Calculated properties

Crystal	Space group	Case	Functional	Result
TiMoPt4	Pmmm	-	MACE-MPA-0 (machine-learned potential)	G_Hill 107.0 GPa; isotropic Young's modulus in the Voigt–Reuss–Hill (VRH) scheme 280.0 GPa; ν_VRH 0.309; longitudinal acoustic velocity (polycrystalline average) 4.845 km/s; v_t (polycrystal) 2.549 km/s; Debye temperature from elastic wave velocities 340.1 K
Ni2CuSn	P4/mmm	-	r2SCAN	DOS near E_F (about ±0.2 eV) 0.500 states/eV per atom; mean magnitude of the group velocity on the Fermi surface 5.071 10⁵ m/s; G_Hill 67.37 GPa; isotropic Young's modulus in the Voigt–Reuss–Hill (VRH) scheme 178.3 GPa; C11 235.5 GPa; C12 124.6 GPa
Hg3Zn2STe4	R3m	-	HISS	cell volume per atom 30.3 A^3/atom
Ir2Co3PtAl2	Pmmm	biaxially strained by -1% in the (001) plane	HISS	magnetic moment per atom 0.89 Bohr magnetons per atom